crystal	system	method	remark	core-level Ta 4f7/2 binding energy (from the Fermi level, calibrated to one measured line) [eV]	core-level Ta 4f7/2 binding-energy shift (relative to the substrate's own line) [eV]	initial-state part of the Ta 4f7/2 shift (relative to the substrate's own line) [eV]	final-state (screening) part of the Ta 4f7/2 shift (relative to the substrate's own line) [eV]
uncovered (110) face of tantalum	surface Ta atom (bonded to H and 10 Ta, and to C of the adsorbate; 0.1 Å above the adsorbate-free surface's top heavy atom; one of 3 alike) beside the adsorbed product of the step Et* → CH2=CH2* + H* (earlier: Et is adsorbed alone), coverage 0.81 per nm²	r2SCAN ΔSCF on r2SCAN+rVV10 geometries	the product may have lower forms	22.16	0.60	0.65	-0.05